Formula & Symmetry & Theory & T_c (anisotropic Eliashberg, r2SCAN) [K] \\
\hline
Ti₂N₂F & I4/mmm, tetragonal & anisotropic Eliashberg theory in r2SCAN & 8.4 \\
Ti2GaN & P63/mmc & anisotropic Eliashberg theory in r2SCAN & 0.0 \\